Calculated properties

Cd2SeS in P3m1 was studied in PBEsol, with HSE06's band energies, where its percentage of n-type resistivity due to acoustic-phonon scattering, rounded to the nearest 5% equals 0.00 %, its electron momentum relaxation time equals 52 fs, its electron mobility along the highest-mobility axis (full matrix elements) equals 610 cm² V⁻¹ s⁻¹, its n-type Seebeck coefficient magnitude predicted by that model for 10¹⁸ carriers/cm³ equals 220 μV/K, its m*_DOS (electrons, HSE06 bands) equals 0.14 m₀ and its ρ_acoustic/ρ_total for holes, to the nearest 5% equals 5 %.

Within PBEsol, with HSE06's band energies, SnGe₂O₆ in No. 136 (carriers: electrons) is found to have a percentage of n-type resistivity due to acoustic-phonon scattering, rounded to the nearest 5% of 5 % and a m*_DOS (electrons, HSE06 bands) of 0.25 m₀.

SmK₃O₃ in No. 74 was studied in PBEsol, with HSE06's band energies, where its percentage of n-type resistivity due to acoustic-phonon scattering, rounded to the nearest 5% equals 0.00 %, its electron momentum relaxation time equals 11 fs, its electron mobility along the highest-mobility axis (full matrix elements) equals 33 cm² V⁻¹ s⁻¹, its n-type Seebeck coefficient magnitude predicted by that model for 10¹⁸ carriers/cm³ equals 370 μV/K, its m*_DOS (electrons, HSE06 bands) equals 0.56 m₀ and its weighted electron mobility μ(m*_DOS/me)^(3/2) equals 13 cm² V⁻¹ s⁻¹.

Within PBEsol, with HSE06's band energies, chalcopyrite AlAgS₂ in No. 122 is found to have a percentage of n-type resistivity due to acoustic-phonon scattering, rounded to the nearest 5% of 5 %, an electron momentum relaxation time of 44 fs, an electron mobility along the highest-mobility axis (full matrix elements) of 320 cm² V⁻¹ s⁻¹, an n-type Seebeck coefficient magnitude predicted by that model for 10¹⁸ carriers/cm³ of 280 μV/K, a m*_DOS (electrons, HSE06 bands) of 0.24 m₀ and an electron mobility perpendicular to the c axis in a tetragonal, trigonal or hexagonal crystal of 300 cm² V⁻¹ s⁻¹.

K3DySb2O6 in P-3m1 was studied in PBEsol, with HSE06's band energies, where its percentage of n-type resistivity due to acoustic-phonon scattering, rounded to the nearest 5% equals 5 %, its electron momentum relaxation time equals 9 fs, its electron mobility along the highest-mobility axis (full matrix elements) equals 21 cm² V⁻¹ s⁻¹, its n-type Seebeck coefficient magnitude predicted by that model for 10¹⁸ carriers/cm³ equals 470 μV/K, its m*_DOS (electrons, HSE06 bands) equals 1.16 m₀ and its electron mobility perpendicular to the c axis in a tetragonal, trigonal or hexagonal crystal equals 21 cm² V⁻¹ s⁻¹.

chalcopyrite NaPN₂ in No. 122 was studied in PBEsol, with HSE06's band energies, where its percentage of n-type resistivity due to acoustic-phonon scattering, rounded to the nearest 5% equals 20 %, its electron momentum relaxation time equals 22 fs, its electron mobility along the highest-mobility axis (full matrix elements) equals 46 cm² V⁻¹ s⁻¹, its n-type Seebeck coefficient magnitude predicted by that model for 10¹⁸ carriers/cm³ equals 440 μV/K, its m*_DOS (electrons, HSE06 bands) equals 0.88 m₀ and its electron mobility perpendicular to the c axis in a tetragonal, trigonal or hexagonal crystal equals 45 cm² V⁻¹ s⁻¹.

Within PBEsol, with HSE06's band energies, Al₂MgGeN₄ in No. 121 is found to have a percentage of n-type resistivity due to acoustic-phonon scattering, rounded to the nearest 5% of 20 %, an electron momentum relaxation time of 110 fs, an electron mobility along the highest-mobility axis (full matrix elements) of 570 cm² V⁻¹ s⁻¹, an n-type Seebeck coefficient magnitude predicted by that model for 10¹⁸ carriers/cm³ of 410 μV/K, a m*_DOS (electrons, HSE06 bands) of 0.64 m₀ and an electron mobility perpendicular to the c axis in a tetragonal, trigonal or hexagonal crystal of 570 cm² V⁻¹ s⁻¹.

Within PBEsol, with HSE06's band energies, InZn₂AgS₄ in No. 82 (carriers: electrons) is found to have a percentage of n-type resistivity due to acoustic-phonon scattering, rounded to the nearest 5% of 0.00 % and a m*_DOS (electrons, HSE06 bands) of 0.19 m₀.

CaMg5P4 in P-3m1 was studied in PBEsol, with HSE06's band energies, where its percentage of n-type resistivity due to acoustic-phonon scattering, rounded to the nearest 5% equals 5 %, its electron momentum relaxation time equals 17 fs, its electron mobility along the highest-mobility axis (full matrix elements) equals 97 cm² V⁻¹ s⁻¹, its n-type Seebeck coefficient magnitude predicted by that model for 10¹⁸ carriers/cm³ equals 510 μV/K, its m*_DOS (electrons, HSE06 bands) equals 1.96 m₀ and its ρ_acoustic/ρ_total for holes, to the nearest 5% equals 5 %.

Within PBEsol, with HSE06's band energies, Cu2InAlS4 in I-4 is found to have a percentage of n-type resistivity due to acoustic-phonon scattering, rounded to the nearest 5% of 5 %, an electron momentum relaxation time of 78 fs, an electron mobility along the highest-mobility axis (full matrix elements) of 620 cm² V⁻¹ s⁻¹, an n-type Seebeck coefficient magnitude predicted by that model for 10¹⁸ carriers/cm³ of 260 μV/K, a m*_DOS (electrons, HSE06 bands) of 0.22 m₀ and an electron mobility perpendicular to the c axis in a tetragonal, trigonal or hexagonal crystal of 620 cm² V⁻¹ s⁻¹.

CuZn2GaS4 in I-42m was studied in PBEsol, with HSE06's band energies, where its percentage of n-type resistivity due to acoustic-phonon scattering, rounded to the nearest 5% equals 0.00 %, its electron momentum relaxation time equals 69 fs, its electron mobility along the highest-mobility axis (full matrix elements) equals 570 cm² V⁻¹ s⁻¹, its n-type Seebeck coefficient magnitude predicted by that model for 10¹⁸ carriers/cm³ equals 250 μV/K, its m*_DOS (electrons, HSE06 bands) equals 0.20 m₀ and its electron mobility perpendicular to the c axis in a tetragonal, trigonal or hexagonal crystal equals 570 cm² V⁻¹ s⁻¹.

BeMgSi₂P₄ in No. 82 was studied in PBEsol, with HSE06's band energies, where its percentage of n-type resistivity due to acoustic-phonon scattering, rounded to the nearest 5% equals 20 %, its electron momentum relaxation time equals 150 fs, its electron mobility along the highest-mobility axis (full matrix elements) equals 860 cm² V⁻¹ s⁻¹, its n-type Seebeck coefficient magnitude predicted by that model for 10¹⁸ carriers/cm³ equals 320 μV/K, its m*_DOS (electrons, HSE06 bands) equals 0.39 m₀ and its electron mobility perpendicular to the c axis in a tetragonal, trigonal or hexagonal crystal equals 860 cm² V⁻¹ s⁻¹.